Simulation summary

Cu<sub>2</sub>ScO<sub>4</sub> in I4<sub>1</sub>/a, point defect V<sub>Cu</sub><sup>0</sup>, 28-site supercell by r²SCAN -> D(E) averaged from about 0.4 eV below to about 0.4 eV above E<sub>F</sub> 0.207 states/eV per atom, spin polarization near the Fermi level 29.63 %, total spin moment per cell 0.901 μ_B, largest on-site spin moment 0.335 μ_B
Sr2Pt4Zn3Al in P-4m2, neutral Zn vacancy (4-fold site), 40-atom cell by r2SCAN+SOC -> D(E) averaged from about 0.4 eV below to about 0.4 eV above E<sub>F</sub> 0.318 states/eV per atom
ZnMg<sub>11</sub>Ba in P-1 by r²SCAN -> D(E) averaged from about 0.4 eV below to about 0.4 eV above E<sub>F</sub> 0.427 states/eV per atom
WTaS<sub>2</sub>Te<sub>2</sub> in P-6m2 by r2SCAN+D3(BJ) -> D(E) averaged from about 0.4 eV below to about 0.4 eV above E<sub>F</sub> 0.630 states/eV per atom
AlCuV<sub>2</sub> in P4/mmm, point defect Al<sub>Cu</sub><sup>0</sup>, 32-site supercell by vdW-DF2 -> D(E) averaged from about 0.4 eV below to about 0.4 eV above E<sub>F</sub> 0.793 states/eV per atom
Ti<sub>6</sub>N<sub>5</sub> in C2/m by r²SCAN -> D(E) averaged from about 0.4 eV below to about 0.4 eV above E<sub>F</sub> 0.405 states/eV per atom
molybdenum phosphide (MoP) in P3m1 by HISS -> D(E) averaged from about 0.4 eV below to about 0.4 eV above E<sub>F</sub> 0.320 states/eV per atom
Ni<sub>2</sub>HfSi<sub>2</sub> in P4/nmm, point defect Ti<sub>Hf</sub>, 1-in-8 replacement by WC -> D(E) averaged from about 0.4 eV below to about 0.4 eV above E<sub>F</sub> 0.468 states/eV per atom